According to HISS, a silicon dangling bond back-bonded to three carbon atoms near the interface of Al2O3 with the (0001) face of 4H-SiC (0.9 Å into the 4H-SiC from interface 1, the Si face, (0001), of 4H-SiC against Al2O3, total charge +1, reaction: Si-H → bare Si + H in a nearby bond) (remark: one path at one site in one model; the same calculation in HSE06 missed its lab check) has an energy of the transition state relative to the neutral passivated site alone and a hole at the valence edge of 4H-SiC of 1.89 eV.